Calculated properties

Cleavage on the (001) plane of NbP in I41md (NbAs-type structure, cut between atomic planes 1.91 Å apart, with Nb outermost on one side and P on the other) was studied in DFT-r2SCAN (remark: r2SCAN probably overstates the clean faces' magnetism), where its traction at a rigid opening displacement of 0.15 Å equals 17.2 GPa, its traction at a rigid opening displacement of 0.3 Å equals 27.5 GPa, its traction at a rigid opening displacement of 0.45 Å equals 32.1 GPa, its traction at a rigid opening displacement of 0.6 Å equals 33.1 GPa, its traction at a rigid opening displacement of 0.8 Å equals 31.2 GPa and its traction at a rigid opening displacement of 1.05 Å equals 26.2 GPa.

Cleavage through a sheet of Sn on Si sites in the (001) plane of MoSi2 in I4/mmm (C11b structure, 2.44 Sn per nm² or 1 per 4 primitive cells of the plane, neutral cell, cut between atomic planes 1.33 Å apart, with Si outermost on both sides) was studied in DFT-r2SCAN, where its traction at a rigid opening displacement of 2.2 Å equals 4.70 GPa.

Within DFT-r2SCAN, cleavage along the (011̄2) plane of silica (SiO₂) in No. 152 (α-quartz-type, split at a 0.23 Å interlayer spacing, exposing O on one half and Si on the other) (remark: the indices depend on the axes' setting, which may be turned 180° about c from the usual one) is found to have a traction at a rigid opening displacement of 0.15 Å of 29.1 GPa, a traction at a rigid opening displacement of 0.3 Å of 44.8 GPa, a traction at a rigid opening displacement of 0.45 Å of 51.8 GPa, a traction at a rigid opening displacement of 0.6 Å of 53.5 GPa, a traction at a rigid opening displacement of 0.8 Å of 50.8 GPa and a traction at a rigid opening displacement of 1.05 Å of 43.2 GPa.

Within DFT-r2SCAN, cleavage along the (112̄0) plane of magnesium (Mg) in No. 194 (interlayer spacing 1.59 Å at the cleavage plane) is found to have a traction at a rigid opening displacement of 1.4 Å of 6.66 GPa, a traction at a rigid opening displacement of 1.9 Å of 4.54 GPa, a traction at a rigid opening displacement of 2.6 Å of 2.34 GPa and a traction at a rigid opening displacement of 3.6 Å of 0.88 GPa.

Cleavage along the (100) plane of boron phosphide (BP) in No. 216 (complementary P- and B-terminated surfaces, initial interplanar distance 1.13 Å at the cleavage plane) was studied in DFT-r2SCAN, where its traction at a rigid opening displacement of 0.15 Å equals 30.9 GPa, its traction at a rigid opening displacement of 0.3 Å equals 53.2 GPa, its traction at a rigid opening displacement of 0.45 Å equals 67.3 GPa, its traction at a rigid opening displacement of 0.6 Å equals 71.5 GPa, its traction at a rigid opening displacement of 0.8 Å equals 55.2 GPa and its traction at a rigid opening displacement of 1.05 Å equals 42.2 GPa.